Calculated properties

Calculations on the reaction of HF with Si(OH)(GeH3)2(SiH3) in water to give SiF(OH)(GeH3)2 and SiH4 (in pure water, 1 M undissociated molecules, continuum solvation only) with ωB97M-V/SMD//B3LYP-D4 (remark: checked against only a few measurements; the continuum hydrates HF too weakly) yield a Gibbs free energy change for the reaction at 25 °C of -136.1 kJ/mol and an electronic reaction energy ΔE of -128.7 kJ/mol.
Calculations on the loss of one I atom from adsorbed AlHI to the Al/Ir-terminated IrAl(110) surface, leaving AlH* and I* with harmonic transition-state theory on optB88-vdW//rev-vdW-DF2 (remark: the same calculation in rev-vdW-DF2 missed its lab check on barriers; the barrier may be far too high, as the path may not begin at the reactant's lowest pose; DFT didn't follow the whole path; the saddle is mainly another motion than the bond's breaking) yield a log10 of the reverse reaction rate per site in s⁻¹ at unit coverages and 300 °C of 7.7.
Calculations on acac* + NH3* → Hacac* + NH2* on Rh(111) (Hacac: acetylacetone (enol), acac: acetylacetonate) with r2SCAN+rVV10//rev-vdW-DF2 (remark: the same calculation in rev-vdW-DF2 missed its lab check; the slab's lower magnetic state isn't used) yield an activation barrier from reactants adsorbed at infinite separation of 0.92 eV.
With r2SCAN+rVV10//rev-vdW-DF2, we obtain for MoO2(NH2)Cl2* dissociation to MoO2(NH)Cl2* and H* on the Mo/N termination of β-Mo2N(001) (remark: the same calculation in rev-vdW-DF2 missed its lab check) an energy barrier for the surface reaction from the adsorbed initial state of 1.80 eV.